Calculated properties

Rb2CaThSe4 in P2/m, #10, neutral Rb-site vacancy (site 1 of 2), cell size N_atoms = 32 by r2SCAN => average outward breathing displacement of the defect's nearest neighbours 0.037 angstrom, maximum atomic displacement in the host lattice 0.131 angstrom
ordered Mg0.25Hg0.25Zn0.5Te in P3m1, #156, neutral Zn-site vacancy (site 1 of 2), cell size N_atoms = 32 by r2SCAN => average outward breathing displacement of the defect's nearest neighbours -0.104 angstrom, maximum atomic displacement in the host lattice 0.343 angstrom
UB2C in Pmma, neutral C-on-B antisite, 32-atom cell by PBEsol => average outward breathing displacement of the defect's nearest neighbours -0.060 angstrom, maximum atomic displacement in the host lattice 0.060 angstrom
ordered CdSe0.625Te0.375 in P3m1, #156, neutral Se-site vacancy (site 5 of 5), cell size N_atoms = 48 by r2SCAN => average outward breathing displacement of the defect's nearest neighbours -0.428 angstrom, maximum atomic displacement in the host lattice 1.020 angstrom
ordered In0.5Al0.5N in Cm, #8, neutral In-site vacancy (site 2 of 3), cell size N_atoms = 32 by r2SCAN => average outward breathing displacement of the defect's nearest neighbours 0.129 angstrom, maximum atomic displacement in the host lattice 0.172 angstrom
TaNb14Sb in P4/mmm, neutral Nb vacancy (site 1 of 5), 32-atom cell by r2SCAN => average outward breathing displacement of the defect's nearest neighbours -0.093 angstrom, maximum atomic displacement in the host lattice 0.094 angstrom
Cu3In7 in Im-3m, #229, neutral In-on-Cu antisite defect, cell size N_atoms = 40 by r2SCAN => average outward breathing displacement of the defect's nearest neighbours 0.192 angstrom, maximum atomic displacement in the host lattice 0.244 angstrom
ordered Sn0.5Ge0.5Se0.5Te0.5 in Pm, #6, neutral Sn-on-Te antisite defect, cell size N_atoms = 32 by PBEsol => average outward breathing displacement of the defect's nearest neighbours -0.062 angstrom, maximum atomic displacement in the host lattice 0.076 angstrom
Au5AgGa2 in I4/mcm, #140, neutral Ga-site vacancy, cell size N_atoms = 32 by r2SCAN => average outward breathing displacement of the defect's nearest neighbours -0.211 angstrom, maximum atomic displacement in the host lattice 1.027 angstrom
Cs3H2F in P-3m1, #164, neutral H-site vacancy, cell size N_atoms = 24 by r2SCAN => average outward breathing displacement of the defect's nearest neighbours 0.097 angstrom, maximum atomic displacement in the host lattice 0.124 angstrom
Cu2ZnI4 in I-42m, #121, neutral I-on-Cu antisite defect, cell size N_atoms = 35 by r2SCAN => average outward breathing displacement of the defect's nearest neighbours 0.444 angstrom, maximum atomic displacement in the host lattice 0.869 angstrom
SnGeSi6 in Pmm2, neutral Sn vacancy, 32-atom cell by r2SCAN => average outward breathing displacement of the defect's nearest neighbours -0.262 angstrom, maximum atomic displacement in the host lattice 0.603 angstrom
MgPb3S2Se2 in Pmm2, #25, neutral S-site vacancy (next to 6 Pb), cell size N_atoms = 32 by r2SCAN => average outward breathing displacement of the defect's nearest neighbours -0.089 angstrom, maximum atomic displacement in the host lattice 0.271 angstrom
Nb3V2C2N3 in P3m1, #156, neutral vanadium-on-Nb antisite defect (site 3 of 3), cell size N_atoms = 40 by r2SCAN => average outward breathing displacement of the defect's nearest neighbours -0.045 angstrom, maximum atomic displacement in the host lattice 0.053 angstrom
Mg14MnGa in P-6m2, neutral Ga-on-Mg antisite (next to 1 Ga, 10 Mg and 1 Mn), 48-atom cell by r2SCAN => average outward breathing displacement of the defect's nearest neighbours -0.045 angstrom, maximum atomic displacement in the host lattice 0.132 angstrom
ordered CdS0.25Se0.75 in Pmm2, #25, neutral S-on-Se antisite defect (site 2 of 2), cell size N_atoms = 32 by r2SCAN => average outward breathing displacement of the defect's nearest neighbours -0.087 angstrom, maximum atomic displacement in the host lattice 0.089 angstrom
MgY2SiO6 in R-3, #148, neutral Mg-on-Y antisite defect, cell size N_atoms = 40 by r2SCAN => average outward breathing displacement of the defect's nearest neighbours -0.166 angstrom, maximum atomic displacement in the host lattice 0.176 angstrom
L10 PdCd, neutral Pd-site vacancy, cell size N_atoms = 32 by r2SCAN => average outward breathing displacement of the defect's nearest neighbours -0.022 angstrom, maximum atomic displacement in the host lattice 0.053 angstrom
ZrTa3Ir4Si4 in Pm, neutral Ir vacancy (site 3 of 4), 24-atom cell by r2SCAN => average outward breathing displacement of the defect's nearest neighbours -0.133 angstrom, maximum atomic displacement in the host lattice 0.145 angstrom
ordered In0.25Al0.75P in P-4m2, #115, neutral In-on-Al antisite defect (site 2 of 4), cell size N_atoms = 32 by HSE06 => average outward breathing displacement of the defect's nearest neighbours 0.139 angstrom, maximum atomic displacement in the host lattice 0.142 angstrom
Co2CuAl2 in I4/mmm, #139, neutral Co-on-Al antisite defect, cell size N_atoms = 25 by PBEsol => average outward breathing displacement of the defect's nearest neighbours -0.020 angstrom, maximum atomic displacement in the host lattice 0.076 angstrom
Zr4AlN2 in Cmcm, #63, neutral Zr-site vacancy (3-fold site), cell size N_atoms = 28 by r2SCAN => average outward breathing displacement of the defect's nearest neighbours 0.111 angstrom, maximum atomic displacement in the host lattice 0.326 angstrom
TiTaO4 in P21/c, #14, neutral O-site vacancy (next to 1 Ta and 2 Ti), cell size N_atoms = 36 by r2SCAN => average outward breathing displacement of the defect's nearest neighbours -0.056 angstrom, maximum atomic displacement in the host lattice 0.376 angstrom
InAl5P2As4 in P3m1, #156, neutral Al-on-In antisite defect, cell size N_atoms = 48 by r2SCAN => average outward breathing displacement of the defect's nearest neighbours -0.134 angstrom, maximum atomic displacement in the host lattice 0.164 angstrom
Cd5ZnS3Se3 in R3, neutral Cd vacancy (site 1 of 3), 24-atom cell by r2SCAN => average outward breathing displacement of the defect's nearest neighbours -0.190 angstrom, maximum atomic displacement in the host lattice 0.346 angstrom
Ge4SSe3 in P21/m, neutral S-on-Se antisite (site 2 of 3), 32-atom cell by r2SCAN+rVV10 => average outward breathing displacement of the defect's nearest neighbours -0.071 angstrom, maximum atomic displacement in the host lattice 0.077 angstrom
La2Pd4Zn3In in P-4m2, #115, neutral Pd-site vacancy (site 2 of 3), cell size N_atoms = 30 by r2SCAN => average outward breathing displacement of the defect's nearest neighbours -0.280 angstrom, maximum atomic displacement in the host lattice 0.300 angstrom
ordered In0.4Al0.6As in Cm, #8, neutral In-on-Al antisite defect (site 3 of 3), cell size N_atoms = 30 by r2SCAN => average outward breathing displacement of the defect's nearest neighbours 0.143 angstrom, maximum atomic displacement in the host lattice 0.145 angstrom
ordered PbS0.5Se0.25Te0.25 in Pm, #6, neutral Se-site vacancy, cell size N_atoms = 32 by r2SCAN+rVV10 => average outward breathing displacement of the defect's nearest neighbours -0.057 angstrom, maximum atomic displacement in the host lattice 0.279 angstrom
NbMo3S2Se6 in P3m1, #156, neutral Mo-site vacancy (site 3 of 3), cell size N_atoms = 36 by r2SCAN+rVV10 => average outward breathing displacement of the defect's nearest neighbours 0.094 angstrom, maximum atomic displacement in the host lattice 0.255 angstrom
In2GaAl2N5 in I-4m2, neutral Al-on-In antisite, 50-atom cell by r2SCAN => average outward breathing displacement of the defect's nearest neighbours -0.219 angstrom, maximum atomic displacement in the host lattice 0.231 angstrom
Pa3P4 in I-43d, #220, neutral Pa-site vacancy, cell size N_atoms = 28 by r2SCAN => average outward breathing displacement of the defect's nearest neighbours 0.075 angstrom, maximum atomic displacement in the host lattice 0.149 angstrom